Simulation summary

Compound & Symmetry & Method & V/N [A^3/atom] \\
\hline
Y3Rh2ZnIn3 & P-62m, no. 189 & PET-OMat-S (machine-learned potential) & 21.8 \\